Task: estimate the PBEsol ΔSCF on r2SCAN+rVV10 geometries result for an O atom (in C4FeO4; bonded to C; O-C 1.15 Å; one of 2 alike) of the adsorbed product of the step Fe(CO)5 → Fe(CO)4* + CO on (101) face of alpha-cristobalite SiO2 carrying 4.9 hydroxyls per square nanometre as single silanols (0.61 nm⁻² coverage) (remark: its lab check passed, but had no case like this; the product may have lower forms; less sure, as electrons probably drifted into a level that the hole pulls down).
Answer: O 1s binding energy (referenced to the vacuum level of the adsorbate-free surface, calibrated to one measured line) 538.59 eV and XPS chemical shift of O 1s from the substrate component 0.65 eV

Task: estimate the r2SCAN ΔSCF on r2SCAN+rVV10 geometries result for a surface O atom (bonded to 3 Hf, and to Ta of the adsorbate; 0.3 Å below the adsorbate-free surface's top heavy atom) beside the adsorbed product of the step Ta(NMe2)5 → Ta(NMe2)4* + NMe2* on bare monoclinic HfO2(-111) (coverage 0.76 per nm²) (remark: its lab check passed, but had no case like this; the product may have lower forms).
Answer: O 1s binding energy (referenced to the vacuum level of the adsorbate-free surface, calibrated to one measured line) 535.68 eV, XPS chemical shift of O 1s from the substrate component 0.20 eV, initial-state contribution to the O 1s core-level shift relative to the substrate peak 0.36 eV and relaxation contribution to the O 1s chemical shift with respect to the substrate peak -0.16 eV

Task: estimate the r2SCAN ΔSCF on r2SCAN+rVV10 geometries result for a surface O atom (bonded to 2 Al, and to Si of the adsorbate; level with the adsorbate-free surface's top heavy atom; one of 2 alike) beside the adsorbed product of the step O-H* + O-SiHCl2* → (O)2SiHCl* + HCl (earlier: SiHCl3 binds at O-H and loses Cl as HCl) on hydroxyl-covered (0001) face of alpha-Al2O3 bearing 15.3 bridged OH groups per square nanometre (0.73 nm⁻² coverage) (remark: its lab check passed, but had no case like this; the product may have lower forms).
Answer: O 1s binding energy (referenced to the vacuum level of the adsorbate-free surface, calibrated to one measured line) 535.14 eV, XPS chemical shift of O 1s from the substrate component 0.90 eV, initial-state contribution to the O 1s core-level shift relative to the substrate peak 0.53 eV and relaxation contribution to the O 1s chemical shift with respect to the substrate peak 0.37 eV

Task: estimate the PBEsol ΔSCF on r2SCAN+rVV10 geometries result for a surface O atom (bonded to 4 Mg, and to Ta of the adsorbate; 0.7 Å above the adsorbate-free surface's top heavy atom) beside intact adsorbed TaCl5 on bare MgO(100) (coverage 0.71 per nm²) (remark: its lab check passed, but had no case like this; a bond of the surface opens).
Answer: O 1s binding energy (referenced to the vacuum level of the adsorbate-free surface, calibrated to one measured line) 535.42 eV and XPS chemical shift of O 1s from the substrate component 1.38 eV